DFT results

Formula & Space group & Case & Functional & Result \\
\hline
Hf2ZrC2N & P-3m1 & (10-10) surface plane, d_slab = 11.3 Å & HSE06 & density of states within about 0.2 eV of the Fermi energy 0.202 states/eV per atom \\
Sn2GeSi & Ama2 & - & r2SCAN & density of states within about 0.2 eV of the Fermi energy 0.063 states/eV per atom \\
BaAg2Zn2 & I4/mmm & (100) surface plane, d_slab = 9.4 Å & TM & density of states within about 0.2 eV of the Fermi energy 0.485 states/eV per atom \\
ZrTiNbN3 & I4mm & (110) surface, 8.8 Å film & PBEsol & density of states within about 0.2 eV of the Fermi energy 0.435 states/eV per atom \\
Ir2Co & - & thin film exposing the (110) face, ≈9-Å-thick layer, film plane {100} in the underlying cubic frame, outermost Co exchanged for Rh & WC & density of states within about 0.2 eV of the Fermi energy 1.276 states/eV per atom; spin polarization near the Fermi level -3.13 %; largest local spin magnetic moment μ_spin 1.004 μ_B \\
PdNiIn3 & P-3m1 & - & r²SCAN+rVV10 & density of states within about 0.2 eV of the Fermi energy 0.300 states/eV per atom \\
Pt3Sn & P63/mmc & (0001) surface, 9.2 Å film & HSE12s & density of states within about 0.2 eV of the Fermi energy 0.384 states/eV per atom \\
LaNi2Si2 & P4/nmm & (100) surface, 8.1 Å film & r²SCAN+rVV10 & density of states within about 0.2 eV of the Fermi energy 0.400 states/eV per atom \\
Zr2ZnIn & Pmmm & (110) surface plane, d_slab = 5.0 Å & vdW-DF2 & density of states within about 0.2 eV of the Fermi energy 1.182 states/eV per atom \\
Hf2WGa2 & P4/mbm & - & PBEsol & density of states within about 0.2 eV of the Fermi energy 0.511 states/eV per atom \\
Hf2CSe & R3m & - & vdW-DF3-opt2 & density of states within about 0.2 eV of the Fermi energy 0.126 states/eV per atom \\
Ag6InAl & R-3 & (11-20) surface plane, d_slab = 7.6 Å & SOGGA & density of states within about 0.2 eV of the Fermi energy 0.348 states/eV per atom \\
Ti2WAl & P4/mmm & (110) surface plane, d_slab = 9.1 Å & HSE06 & density of states within about 0.2 eV of the Fermi energy 0.655 states/eV per atom \\
Sc2Si3 & Fdd2 & (100) surface plane, d_slab = 6.7 Å & r2SCAN & density of states within about 0.2 eV of the Fermi energy 0.454 states/eV per atom \\
ZrIr2Si & - & (001) film, about 10 Å thick (on the ordered crystal's own axes) & PBEsol & density of states within about 0.2 eV of the Fermi energy 0.643 states/eV per atom \\
Ba2LaRhO6 & Fm-3m & (110) surface plane, d_slab = 9.0 Å & r²SCAN+D3(BJ) & density of states within about 0.2 eV of the Fermi energy 0.237 states/eV per atom; spin polarization near the Fermi level -99.94 %; largest local spin magnetic moment μ_spin 1.062 μ_B \\